formula; symmetry; method; result
RaZnAm2O5; I4/mcm, No. 140; r2SCAN; "electron effective mass m_n* (density of states) 1.9 m₀; effective density of states in the conduction band at 300 K 6.8e+19 cm^-3; energy offset of the next same-spin conduction band 0.02 eV; energy separation to the opposite-spin conduction band minimum 2.26 eV; effective mass of holes 2.3 m₀; hole DOS effective mass 2.2 m₀"
C8H24F6N7NiP; P-1, No. 2; r2SCAN+rVV10; "electron effective mass m_n* (density of states) 11 m₀; effective density of states in the conduction band at 300 K 9.2e+20 cm^-3; energy offset of the next same-spin conduction band 0.53 eV; hole DOS effective mass 19 m₀; effective density of states in the valence band at 300 K 2e+21 cm^-3; energy separation to the next valence band of the same spin 0.22 eV"
C16H13BrOS; Cc; r2SCAN+rVV10; "electron effective mass m_n* (density of states) 4.1 m₀; effective density of states in the conduction band at 300 K 2.1e+20 cm^-3; energy of the next conduction band above the lowest one 0.32 eV; effective mass of holes 6.0 m₀; hole DOS effective mass 5.2 m₀; effective density of states in the valence band at 300 K 3e+20 cm^-3"
CdV2O(PO4)2; Pnma, No. 62; r2SCAN+U; "electron effective mass m_n* (density of states) 8.5 m₀; effective density of states in the conduction band at 300 K 6.2e+20 cm^-3; energy offset of the next same-spin conduction band 0.00 eV; energy separation to the opposite-spin conduction band minimum 1.21 eV; effective mass of holes 3.8 m₀; hole DOS effective mass 2.2 m₀"
Ba3ZrSn2O9; P-3m1, No. 164; r2SCAN; "electron effective mass m_n* (density of states) 0.36 m₀; effective density of states in the conduction band at 300 K 5.4e+18 cm^-3; energy of the next conduction band above the lowest one 1.55 eV; effective mass of holes 2.0 m₀; hole DOS effective mass 6.5 m₀; effective density of states in the valence band at 300 K 4.2e+20 cm^-3"
PdAl2Cl8; P2_1/c, No. 14; r2SCAN+rVV10; "electron effective mass m_n* (density of states) 17 m₀; effective density of states in the conduction band at 300 K 1.7e+21 cm^-3; energy of the next conduction band above the lowest one 0.00 eV; effective mass of holes 11 m₀; hole DOS effective mass 11 m₀; effective density of states in the valence band at 300 K 9.8e+20 cm^-3"
CsMg2Hg2As3; P-4m2, No. 115; r2SCAN+rVV10; "electron effective mass m_n* (density of states) 0.10 m₀; effective density of states in the conduction band at 300 K 8.1e+17 cm^-3; energy of the next conduction band above the lowest one 0.43 eV; effective mass of holes 1.1 m₀; hole DOS effective mass 2.4 m₀; effective density of states in the valence band at 300 K 9.3e+19 cm^-3"
Ba2CoSi2O7; P-421m; r2SCAN+U; "electron effective mass m_n* (density of states) 2.3 m₀; effective density of states in the conduction band at 300 K 8.8e+19 cm^-3; energy offset of the next same-spin conduction band 0.00 eV; effective mass of holes 15 m₀; hole DOS effective mass 12 m₀; effective density of states in the valence band at 300 K 1e+21 cm^-3"
Cs2LaPuO6; Fm-3m, No. 225; r2SCAN; "electron effective mass m_n* (density of states) 23 m₀; effective density of states in the conduction band at 300 K 2.8e+21 cm^-3; energy offset of the next same-spin conduction band 0.00 eV; effective mass of holes 1.7 m₀; hole DOS effective mass 3.2 m₀; effective density of states in the valence band at 300 K 1.4e+20 cm^-3"
C10H8AuCl2N3O3; C2/c, No. 15; r2SCAN+rVV10; "electron effective mass m_n* (density of states) 13 m₀; effective density of states in the conduction band at 300 K 1.2e+21 cm^-3; energy of the next conduction band above the lowest one 0.00 eV; hole DOS effective mass 34 m₀; effective density of states in the valence band at 300 K 5e+21 cm^-3; splitting of the top two valence bands 0.00 eV"
Na2Ni2NpSe4; P-1, No. 2; r2SCAN; "electron effective mass m_n* (density of states) 3.1 m₀; effective density of states in the conduction band at 300 K 1.3e+20 cm^-3; energy offset of the next same-spin conduction band 0.14 eV; effective mass of holes 2.6 m₀; hole DOS effective mass 3.9 m₀; effective density of states in the valence band at 300 K 1.9e+20 cm^-3"
CsNiFeF6; Imma, No. 74; r2SCAN+U; "electron effective mass m_n* (density of states) 10 m₀; effective density of states in the conduction band at 300 K 8.2e+20 cm^-3; energy offset of the next same-spin conduction band 0.01 eV; energy separation to the opposite-spin conduction band minimum 2.48 eV; effective mass of holes 3.1 m₀; hole DOS effective mass 3.4 m₀"
Li3NiFe3O8; R-3m, No. 166; r2SCAN+U; "electron effective mass m_n* (density of states) 2.6 m₀; effective density of states in the conduction band at 300 K 1e+20 cm^-3; energy offset of the next same-spin conduction band 0.32 eV; effective mass of holes 3.0 m₀; hole DOS effective mass 6.4 m₀; effective density of states in the valence band at 300 K 4.1e+20 cm^-3"
C20H30Se; C2, No. 5; r2SCAN+rVV10; "electron effective mass m_n* (density of states) 5.6 m₀; effective density of states in the conduction band at 300 K 3.3e+20 cm^-3; energy of the next conduction band above the lowest one 0.16 eV; hole DOS effective mass 15 m₀; effective density of states in the valence band at 300 K 1.4e+21 cm^-3; splitting of the top two valence bands 0.27 eV"
RbLiOsO4; I-4, No. 82; r2SCAN; "electron effective mass m_n* (density of states) 8.8 m₀; effective density of states in the conduction band at 300 K 6.5e+20 cm^-3; energy of the next conduction band above the lowest one 0.42 eV; effective mass of holes 25 m₀; hole DOS effective mass 26 m₀; effective density of states in the valence band at 300 K 3.3e+21 cm^-3"
CsLiAs; C2/m, No. 12; r2SCAN+rVV10; "electron effective mass m_n* (density of states) 0.59 m₀; effective density of states in the conduction band at 300 K 1.1e+19 cm^-3; energy of the next conduction band above the lowest one 0.59 eV; effective mass of holes 1.0 m₀; hole DOS effective mass 4.0 m₀; effective density of states in the valence band at 300 K 2e+20 cm^-3"
Na2Fe(HPO3)2; Pnma, No. 62; r2SCAN+U; "electron effective mass m_n* (density of states) 15 m₀; effective density of states in the conduction band at 300 K 1.5e+21 cm^-3; energy offset of the next same-spin conduction band 0.00 eV; hole DOS effective mass 25 m₀; effective density of states in the valence band at 300 K 3.2e+21 cm^-3; energy separation to the next valence band of the same spin 0.00 eV"
C11H10Br2N4; C2/c, No. 15; r2SCAN+rVV10; "electron effective mass m_n* (density of states) 6.7 m₀; effective density of states in the conduction band at 300 K 4.3e+20 cm^-3; energy of the next conduction band above the lowest one 0.00 eV; effective mass of holes 12 m₀; hole DOS effective mass 8.7 m₀; effective density of states in the valence band at 300 K 6.4e+20 cm^-3"
Na2LaCeTi4O12; C2, No. 5; r2SCAN+U; "electron effective mass m_n* (density of states) 2.0 m₀; effective density of states in the conduction band at 300 K 7e+19 cm^-3; energy offset of the next same-spin conduction band 0.00 eV; energy separation to the opposite-spin conduction band minimum 0.03 eV; effective mass of holes 40 m₀; hole DOS effective mass 10 m₀"
Sr3Sn2S7; Pbam; r2SCAN; "electron effective mass m_n* (density of states) 0.21 m₀; effective density of states in the conduction band at 300 K 2.4e+18 cm^-3; energy of the next conduction band above the lowest one 0.85 eV; effective mass of holes 1.2 m₀; hole DOS effective mass 4.1 m₀; effective density of states in the valence band at 300 K 2.1e+20 cm^-3"
Ga2Te2ICl; Cm; r2SCAN+rVV10; "electron effective mass m_n* (density of states) 0.65 m₀; effective density of states in the conduction band at 300 K 1.3e+19 cm^-3; energy of the next conduction band above the lowest one 2.08 eV; effective mass of holes 0.73 m₀; hole DOS effective mass 1.1 m₀; effective density of states in the valence band at 300 K 2.9e+19 cm^-3"
Rb2(N3)I; P4/mbm, No. 127; r2SCAN+rVV10; "electron effective mass m_n* (density of states) 0.92 m₀; effective density of states in the conduction band at 300 K 2.2e+19 cm^-3; energy of the next conduction band above the lowest one 0.12 eV; effective mass of holes 2.7 m₀; hole DOS effective mass 7.6 m₀; effective density of states in the valence band at 300 K 5.3e+20 cm^-3"
Y(HCO2)3; R3m, No. 160; r2SCAN; "electron effective mass m_n* (density of states) 2.1 m₀; effective density of states in the conduction band at 300 K 7.6e+19 cm^-3; energy of the next conduction band above the lowest one 0.00 eV; effective mass of holes 2.1 m₀; hole DOS effective mass 12 m₀; effective density of states in the valence band at 300 K 1e+21 cm^-3"
C7H5N3O; P2_1/c, No. 14; r2SCAN+rVV10; "electron effective mass m_n* (density of states) 2.1 m₀; effective density of states in the conduction band at 300 K 7.8e+19 cm^-3; energy of the next conduction band above the lowest one 0.00 eV; effective mass of holes 4.7 m₀; hole DOS effective mass 5.3 m₀; effective density of states in the valence band at 300 K 3e+20 cm^-3"
ErMoB4; Pbam; r2SCAN; "electron effective mass m_n* (density of states) 1.7 m₀; effective density of states in the conduction band at 300 K 5.6e+19 cm^-3; energy of the next conduction band above the lowest one 0.02 eV; effective mass of holes 0.47 m₀; hole DOS effective mass 1.6 m₀; effective density of states in the valence band at 300 K 5.3e+19 cm^-3"
LaAgTe2; P2_1/c, No. 14; r2SCAN+rVV10; "electron effective mass m_n* (density of states) 0.43 m₀; effective density of states in the conduction band at 300 K 7.1e+18 cm^-3; energy of the next conduction band above the lowest one 0.77 eV; effective mass of holes 0.37 m₀; hole DOS effective mass 0.51 m₀; effective density of states in the valence band at 300 K 9.2e+18 cm^-3"
MnAu2I4; I-42m, No. 121; r2SCAN+U+rVV10; "electron effective mass m_n* (density of states) 0.23 m₀; effective density of states in the conduction band at 300 K 2.8e+18 cm^-3; energy offset of the next same-spin conduction band 0.70 eV; effective mass of holes 1.1 m₀; hole DOS effective mass 1.8 m₀; effective density of states in the valence band at 300 K 6.1e+19 cm^-3"
MgMnInO4; P4_122, No. 91; r2SCAN+U; "electron effective mass m_n* (density of states) 2.2 m₀; effective density of states in the conduction band at 300 K 8.1e+19 cm^-3; energy offset of the next same-spin conduction band 0.00 eV; effective mass of holes 11 m₀; hole DOS effective mass 16 m₀; effective density of states in the valence band at 300 K 1.6e+21 cm^-3"
CsKZn2Cl6; C2/c; r2SCAN+rVV10; "electron effective mass m_n* (density of states) 0.49 m₀; effective density of states in the conduction band at 300 K 8.7e+18 cm^-3; energy of the next conduction band above the lowest one 0.80 eV; effective mass of holes 5.1 m₀; hole DOS effective mass 3.8 m₀; effective density of states in the valence band at 300 K 1.9e+20 cm^-3"
CsLaPdO3; C2/m, No. 12; r2SCAN; "electron effective mass m_n* (density of states) 1.7 m₀; effective density of states in the conduction band at 300 K 5.4e+19 cm^-3; energy of the next conduction band above the lowest one 0.10 eV; effective mass of holes 3.1 m₀; hole DOS effective mass 6.2 m₀; effective density of states in the valence band at 300 K 3.9e+20 cm^-3"
CaCuCl3; C2/c, No. 15; r2SCAN+rVV10; "electron effective mass m_n* (density of states) 0.63 m₀; effective density of states in the conduction band at 300 K 1.2e+19 cm^-3; energy of the next conduction band above the lowest one 0.84 eV; effective mass of holes 5.9 m₀; hole DOS effective mass 12 m₀; effective density of states in the valence band at 300 K 1e+21 cm^-3"
C2H6N8O5; P-1, No. 2; r2SCAN+rVV10; "electron effective mass m_n* (density of states) 8.0 m₀; effective density of states in the conduction band at 300 K 5.6e+20 cm^-3; energy of the next conduction band above the lowest one 0.05 eV; effective mass of holes 27 m₀; hole DOS effective mass 19 m₀; effective density of states in the valence band at 300 K 2.1e+21 cm^-3"